{"compound": "the 180° domain wall on (11-20) in R3c LiNbO3", "system": "the Y wall, at -2% biaxial strain across the polar axis", "method": "r2SCAN+rVV10", "mean bond length dav of Li away from the domain wall [Å]": 2.092, "mean bond length dav of Nb away from the domain wall [Å]": 1.998, "mean bond length of Li at the wall [Å]": 2.101, "mean bond length of Nb at the wall [Å]": 1.986, "avg. Li bond length, DW migration TS [Å]": 2.065, "avg. Nb bond length, DW migration TS [Å]": 1.986}